Calculated properties

Within SevenNet-0 (machine-learned potential), the (010) surface of Pb2SnS2Se (Cm) (6.4 Å film) is found to have a surface energy of 0.32 J/m². Within PBEsol, Li2AuSn (110) (F-43m) (6.8 Å thick film) is found to have a mean distance to the nearest neighbour of 2.672 Å, a distance between the film's outermost nuclei of 5.088 Å and a shortest distance between two atoms of 2.575 Å. Co2Ni2SiGe (Pm) was studied in PBE, where its formation energy equals -0.35 eV per atom. Within PBE, Cs2GaBSe6 (P21) is found to have a hole mass (harmonic mean over directions) of 1.665 m_e and an energy of mixing from CsBSe3 and CsGaSe3 in the P21/c structure of 3.402 meV/atom. AuReO4 (I41/a) was studied in PBEsol, where its density equals 9.124 g/cm³, its mean distance to the nearest neighbour equals 1.866 Å, its lattice constant a equals 5.456 Å, its lattice constant c equals 10.94 Å and its mean distance from Au to its 8 nearest neighbours equals 2.531 Å. Within optB88-vdW, Hf_V in A15 V3Si (1 of 24 replaced) (remark: doubtful: it includes the strain energy of another functional's geometry) is found to have a substitution energy of 0.88 eV. Within revPBE, CdGeP2 chalcopyrite (110) (4.0 Å thick film) is found to have an ionization energy of 5.41 eV. Within AM05, the (11-20) surface of InGaSb2 (P3m1) (8.9 Å film) is found to have a calculated smallest direct gap of 1.260 eV. As measured, bulk Ga0.5In0.5Sb (alloy, F-43m) has a band gap of 0.34 eV.